First-principles data

compound, space group, case, method, result
orthorhombic Hf4 N8 Sn1 Zr1, Amm2, +1.2% uniaxial deformation along [010], SevenNet-l3i5 (machine-learned potential), volume 12.3 Å³/atom
hexagonal Au3 Cu1 Ni8, P6̄m2, at 1.5 GPa, PBEsol, lattice constant a 4.161 Å; lattice constant c 9.874 Å; density 12.61 g/cm³; mean distance to the nearest neighbour 2.401 Å; shortest distance from Cu to its first shell of neighbours 2.348 Å; longest distance from Cu to its first shell of neighbours 2.679 Å
Sr2LiO2I, R-3m, -, HSEsol, calculated smallest direct gap 3.217 eV
hexagonal Si2 Zn4 Zr3, P6̄2m, -, HSE06, elastic constant C33 179.1 GPa; elastic constant C44 103.1 GPa; Poisson's ratio (Hill average) 0.332; longitudinal speed of sound in a polycrystal 5.299 km/s; transverse speed of sound in a polycrystal 2.656 km/s; elastic Debye temperature 347.6 K